Computed values

When an AuCu3(100) slab (I4/mmm) (7.4 Å slab) is calculated with r²SCAN+SOC (remark: doubtful: it includes the strain energy of another functional's geometry), the surface energy is 1.56 J/m2.

We ran PET-OMat-S (machine-learned potential) on an Y5Au4Al(110) slab (P4/mmm) (7.5 Å slab) and found that its surface energy is 0.93 J/m2.

When a TiW3(110) slab (Fm-3m) (8.9 Å slab) is calculated with HSE06 hybrid DFT (remark: doubtful: it includes the strain energy of another functional's geometry), the surface energy is 3.17 J/m2.

When the (11-20) surface of HfTiAsP (P-3m1) (9.0 Å film) is calculated with rev-vdW-DF2 (remark: doubtful: it includes the strain energy of another functional's geometry), the surface energy is 1.97 J/m2.